First-principles data

We ran HSE06 on r2SCAN geometries on an O atom (bonded to 3 In and 1 Ga; 3.65 Å from the defect) at interstitial H (charge +1; as a hydroxyl; nearest metals In at 2.7 Å, In at 2.7 Å, In at 2.8 Å, In at 3.2 Å and Ga at 3.4 Å) in amorphous In-Ga-Zn-O (In:Ga:Zn = 2:1:1) (remark: such values missed their lab check; a learned potential made the glass) and found that its C_Q(¹⁷O) is 2.06 MHz.
We ran HSE06 on r2SCAN geometries on an O atom (bonded to 2 In and 1 Ga; 3.98 Å from the defect) at an O vacancy holding two H (charge +2; as one H on metal and a hydroxyl; the missing O was bonded to 1 In and 3 Zn; nearest metals Zn at 2.0 Å, Zn at 2.0 Å, In at 2.1 Å, Zn at 2.4 Å and Zn at 3.6 Å) in amorphous In-Ga-Zn oxide (In:Ga:Zn = 1:1:2) (remark: such values missed their lab check; a learned potential made the glass) and found that its C_Q(¹⁷O) is 5.16 MHz.
When an O atom (bonded to 1 In, 1 Ga and 2 Zn at 1.89 to 2.20 Å) in amorphous In-Ga-Zn-O (In:Ga:Zn = 4:2:3) (quenched sample no. 1, free of defects) is calculated with r2SCAN (remark: such values missed their lab check; a learned potential made the glass), the C_Q(¹⁷O) is 3.03 MHz and the quadrupole asymmetry parameter η is 0.28.
We ran LAK on r2SCAN geometries on an O atom (bonded to 2 In, 1 Ga and 1 Zn; 2.79 Å from the defect) at interstitial H (charge -1; as H on metal; nearest metals In at 1.8 Å, Zn at 2.0 Å, Zn at 2.4 Å, Zn at 2.5 Å and In at 3.2 Å) in amorphous InGaZnO4 of low density (5.24 g/cm³) (remark: such values missed their lab check; a learned potential made the glass; usually not the lowest form at this charge) and found that its C_Q(¹⁷O) is 3.81 MHz.
We ran r2SCAN on an O atom (bonded to 2 In and 1 Ga at 1.84 to 2.21 Å) in amorphous In-Ga-Zn-O (In:Ga:Zn = 3:1:2) (quenched sample no. 2, free of defects) (remark: such values missed their lab check; a learned potential made the glass; the sign means little, as η is near 1) and found that its C_Q(¹⁷O) is -3.60 MHz and its quadrupole asymmetry parameter η is 0.91.
When an O atom (bonded to 1 In and 3 Zn; 3.34 Å from the defect) at interstitial H (charge -1; as H on metal; nearest metals Zn at 1.7 Å, In at 1.8 Å, Ga at 2.8 Å, In at 3.2 Å and Zn at 3.2 Å) in amorphous In-Ga-Zn-O (In:Ga:Zn = 1:3:2) is calculated with LAK on r2SCAN geometries (remark: such values missed their lab check; a learned potential made the glass; the structure isn't a minimum in HSE06; usually not the lowest form at this charge), the C_Q(¹⁷O) is 1.59 MHz.
We ran HSE06 on r2SCAN geometries on an O atom (of a hydroxyl; neighbours Ga at 1.93 Å (which has 5 O), Zn at 2.05 Å (5 O); H at 0.988 Å; 0.99 Å from the defect) at interstitial H (charge -1; as a hydroxyl; nearest metals Ga at 2.4 Å, Ga at 2.5 Å, Zn at 2.5 Å, Ga at 2.7 Å and Ga at 2.9 Å) in amorphous Ga-Zn oxide (Ga:Zn = 1:1) (remark: such values missed their lab check; a learned potential made the glass; metals trap two of the electrons, and in HSE06 such forms are almost never as stable as charge +1; includes a lasting rearrangement of the glass) and found that its C_Q(¹⁷O) is -4.96 MHz and its quadrupole asymmetry parameter η is 0.42.
When an O atom (bonded to 4 In at 2.13 to 2.40 Å) in a-In-Ga-O (cation ratio In:Ga = 3:1) (quenched sample no. 1, free of defects) is calculated with LAK on r2SCAN geometries (remark: such values missed their lab check; a learned potential made the glass; the sign means little, as η is near 1), the C_Q(¹⁷O) is 2.16 MHz.
When an O atom (bonded to 2 Ga and 1 Zn; 2.71 Å from the defect) at interstitial H (charge -1; as a hydroxyl; nearest metals Ga at 2.4 Å, Zn at 2.5 Å, Zn at 2.5 Å, Zn at 2.6 Å and Zn at 3.0 Å) in amorphous Ga-Zn oxide (Ga:Zn = 1:2) is calculated with HSE06 on r2SCAN geometries (remark: such values missed their lab check; a learned potential made the glass; it may ionize in a larger cell; metals trap two of the electrons, and in HSE06 such forms are almost never as stable as charge +1), the C_Q(¹⁷O) is 5.27 MHz.
When an O atom (bonded to 3 In and 1 Zn; 3.91 Å from the defect) at interstitial H (charge -1; as H on metal; nearest metals In at 1.8 Å, In at 2.6 Å, In at 2.7 Å, In at 3.0 Å and In at 3.1 Å) in a-In-Zn-O (cation ratio In:Zn = 5:1) is calculated with LAK on r2SCAN geometries (remark: such values missed their lab check; a learned potential made the glass; usually not the lowest form at this charge), the C_Q(¹⁷O) is -2.50 MHz.
When an O atom (bonded to 3 Ga; 3.93 Å from the defect) at interstitial H (charge -1; as a hydroxyl; nearest metals Ga at 2.4 Å, Ga at 2.4 Å, Ga at 2.5 Å, Ga at 2.8 Å and Ga at 3.2 Å) in glassy Ga2O3 is calculated with HSE06 on r2SCAN geometries (remark: such values missed their lab check; a learned potential made the glass; metals trap two of the electrons, and in HSE06 such forms are almost never as stable as charge +1; includes a lasting rearrangement of the glass), the C_Q(¹⁷O) is 5.34 MHz.
When an O atom (bonded to 3 In; 3.96 Å from the defect) at an O vacancy holding two H (charge 0; as two H on metals; the missing O was bonded to 4 In; nearest metals In at 2.1 Å, In at 2.4 Å, In at 2.7 Å, In at 2.8 Å and In at 3.5 Å) in amorphous In2O3 is calculated with HSE06 on r2SCAN geometries (remark: such values missed their lab check; a learned potential made the glass; includes a lasting rearrangement of the glass), the C_Q(¹⁷O) is 5.11 MHz.
We ran LAK on r2SCAN geometries on an O atom (bonded to 4 Zn at 1.96 to 2.10 Å) in a-Ga-Zn-O (cation ratio Ga:Zn = 1:5) (quenched sample no. 2, free of defects) (remark: such values missed their lab check; a learned potential made the glass) and found that its C_Q(¹⁷O) is 4.83 MHz.
We ran HSE06 on r2SCAN geometries on an O atom (bonded to 3 In and 1 Zn; to 3 In without the defect; 3.36 Å from the defect) at an O vacancy holding one H (charge -1; as H on metal; the missing O was bonded to 4 In; nearest metals In at 1.7 Å, In at 2.2 Å, In at 2.3 Å, In at 2.6 Å and In at 3.7 Å) in amorphous In-Ga-Zn-O (In:Ga:Zn = 5:1:6) (remark: such values missed their lab check; a learned potential made the glass; it may ionize in a larger cell; metals trap two of the electrons, and in HSE06 such forms are almost never as stable as charge +1) and found that its C_Q(¹⁷O) is -2.69 MHz.
We ran r2SCAN on an O atom (bonded to 1 In and 2 Ga at 1.83 to 2.16 Å) in amorphous In-Ga-Zn-O (In:Ga:Zn = 2:2:1) (quenched sample no. 8, free of defects) (remark: such values missed their lab check; a learned potential made the glass) and found that its C_Q(¹⁷O) is 5.38 MHz and its quadrupole asymmetry parameter η is 0.56.